First-principles data

When the reaction NiCp(NO)* → Ni(Cp)* + NO* on Al/Ni-terminated NiAl(110) precovered with 10.7 H per nm² (in-plane cell area 0.94 nm²) is calculated with harmonic transition-state theory on rev-vdW-DF2 (remark: this method missed its lab check on clean surfaces' barriers; the layer rearranges into a higher form than its reference, and a lower one may exist; the barrier may be too high, as the path starts above the reactants' lowest state; may be too fast, as any rise to the separated fragments isn't counted), the 200 °C forward rate constant, log10(k/s⁻¹) is 3.2, the 300 °C forward rate constant, log10(k/s⁻¹) is 4.9 and the 400 °C forward rate constant, log10(k/s⁻¹) is 6.1.